Calculated properties

NaZnAsO₄ [P6₃] was studied in r2SCANh, where its magnetic moment equals 0.00 μB per atom. Within r2SCAN+rVV10, AgIn₂AsSe₂ [I4̄m2] is found to have a magnetic moment of 0.00 μB per atom. Within phonons at Γ and the response to a field (r2SCAN), ordered Mg₀.₇₅Cd₀.₂₅S [Pmn2₁] (temperature: 900, bands: hse06, carriers: holes, doping: 19) is found to have a DC dielectric constant specified in the AMSET settings of 6.9 and a polar phonon effective energy ħω_eff of 46 meV. Within r2SCAN+rVV10, the (101̄2) surface plane of Pm₄HgS₂ [P6₃/mmc] (remark: perhaps lowered by a distortion) is found to have a surface energy per unit area of 0.96 J/m2. Ba₃Sc₂F₁₂ [P4/mbm] was studied in DFT-r2SCAN, where its magnetic moment equals 0.00 μB per atom. Within DFT-r2SCAN, the (100) surface plane of BiScO₄ [I4₁md] is found to have a surface energy per unit area of 1.02 J/m2. Y4Zr3O12 [P-1] was studied in DFT-r2SCAN, where its density equals 5.41 g cm⁻³, its energy relative to the most stable decomposition products equals -13 meV per atom and its cohesive energy (E_coh) equals 7.40 eV/atom. The (101) surface plane of Co₅Al₆ [Immm] was studied in DFT-r2SCAN, where its vacuum work function equals 4.25 eV.